With optB86b-vdW, we obtain for a bilayer of MoSSe (Se-Mo-S from the bottom) on MoSSe (S-Mo-Se from the bottom) in AbA AbA stacking (P = 2 GPa along the layer normal, ABC notation starting at the bottom, uppercase for anion sites) (remark: not checked against measurements; sensitive to the choice of valence shells) an energy (enthalpy) relative to AbA BcB stacking of 129.74 meV per unit cell and an interlayer spacing between the facing atomic planes of 3.568 Å.